Calculated properties

Formula; Symmetry; Case; Method; Calculated energy band gap [eV]
trigonal Hf3Zr2VN6; P3m1; +2% biaxial strain in the (0001) plane; AM05; 0.00